Simulation summary

When MgSiO2(TeO3) in Pbcn, orthorhombic is calculated with r2SCAN+rVV10, the formation enthalpy is -2.32 eV per atom. We ran r2SCAN+rVV10 on ZnGa2HfS6 in C2/m, monoclinic and found that its formation enthalpy is -1.14 eV per atom. We ran r2SCAN on ZrMnSn in P4/nmm, tetragonal and found that its formation enthalpy is -0.40 eV per atom. When Al3Si in Pmma, orthorhombic is calculated with r2SCAN, the formation enthalpy is 0.03 eV per atom. We ran r2SCAN on Ag3ScO3 in P-3m1, trigonal and found that its formation enthalpy is -1.45 eV per atom. When Lu2NiO4 in Pbca, orthorhombic is calculated with r2SCAN+U, the formation enthalpy is -3.09 eV per atom. We ran r2SCAN on La3Ag3Al2 in Pm, monoclinic and found that its formation enthalpy is -0.38 eV per atom. When PdAs2S4 in C2/c, monoclinic is calculated with r2SCAN+rVV10, the formation enthalpy is -0.22 eV per atom.